Calculated properties

revTPSS run on hexagonal Ca3SeC3 in P-6m2 finished: formation energy = -0.7 eV per atom